Calculated properties

[r²SCAN] luzonite-type In0.25Ga0.75P: max. thickness-shear k² = 0.2 %, maximum clamped-film piezoelectric constant e31,f = 0.11 C/m², maximum piezoelectric energy-harvesting figure of merit (FOM) = 0.1 GPa
[r2SCAN+rVV10] ordered Bi2Te2.5Se0.5 (C2/m) (remark: has imaginary modes; may be too low, without LO-TO splitting): highest lattice vibrational frequency = 153 1/cm
[r²SCAN] Pd2Ni2Ti2ZrAs4 (Pm): NN Ni–As separation = 2.32 Å, NN Ti–As separation = 2.49 Å, NN Pd–As separation = 2.50 Å, NN Zr–As separation = 2.68 Å
[r²SCAN] SrZnOTe (P63mc): formation energy per atom = -1.83 eV/atom